1. baddeleyite-type HfO₂, niobium dopant on a hafnium site, net spin 0 μB at charge +1 and 1 μB at charge 0: DFT (r2SCAN) (remark: this method missed its lab check) transition level ε(1+/0) measured from the VBM 3.14 eV, transition level ε(1+/0) measured down from the CBM 1.44 eV
2. Ga-Zn-O in the amorphous phase (Ga:Zn at. ratio 2:1), O atom (bonded to 1 Ga and 2 Zn at 1.83 to 1.95 Å), defect-free, quenched sample 2: r2SCAN with semicore states (remark: such values missed their lab check; a learned potential made the glass) ¹⁷O NMR quadrupolar coupling parameter C_Q 5.59 MHz
3. interstitial Sn atom in sp²-bonded a-BN, mean over cells' lowest sites: PBEsol on r2SCAN geometries (remark: not checked against measurements; the glass is a bond-switching model; the guest binds to a flaw of the glass in some cells; an electronic state is unsure; charge or spin leaves the guest in some cells) transition level ε(2+/0) measured from the VBM 0.91 eV
4. AlFI₂* dissociation to AlI₂* + F* on the NiAl(110) surface exposing both Al and Ni: harmonic transition-state theory on RPBE//rev-vdW-DF2 300 °C reverse rate constant per site at unit coverages, log10(k/s⁻¹) 11.5, base-10 logarithm of the reactive sticking coefficient at 300 °C -1.5